We ran PET-OMat-S (machine-learned potential) on Al3CuNi4 [P4/mmm, no. 123] and found that its volume is 11.8 Å³ per atom.
We ran GGA-PBEsol on B19′ TiNi(100) surface (film thickness 5.6 Å) and found that its mean distance to the nearest neighbour is 2.436 Å, its distance between the film's outermost nuclei is 4.442 Å and its shortest distance between two atoms is 2.426 Å.
We ran SevenNet-0 (machine-learned potential) on RuFeRhGa [F-43m] and found that its lowest optical phonon at the zone centre (negative if imaginary) is 89.86 cm⁻¹.
We ran AM05 on Sn substituting for Sb (next to 4 Ga) in Ga3AlSb4 [Amm2] (1 in 16) (remark: doubtful: it includes the strain energy of another functional's geometry) and found that its substitution energy is 0.67 eV.
When Co2MnFe6 [R-3, no. 148] is calculated with GGA-PBEsol, the energy of mixing from Fe2Co and Fe2Mn in the P-3m1 structure is 9.703 meV/atom, the Poisson's ratio (Hill average) is 0.290, the longitudinal speed of sound in a polycrystal is 6.408 km/s, the transverse speed of sound in a polycrystal is 3.486 km/s and the elastic Debye temperature is 521.7 K.
We ran r²SCAN on Sn3Ge4 [C2/m, no. 12] and found that its formation energy is 0.04 eV per atom.
When Zn4Ag(001) surface [C2/m, no. 12] (film thickness 5.5 Å) is calculated with r²SCAN, the surface energy is 0.99 J/m².
When a neutral Fe-on-Co antisite in FeCo2PtNi4 [P4mm] (32-atom cell, from the pure elements) is calculated with r²SCAN (remark: doubtful: it includes the strain energy of another functional's geometry), the formation energy is -0.12 eV.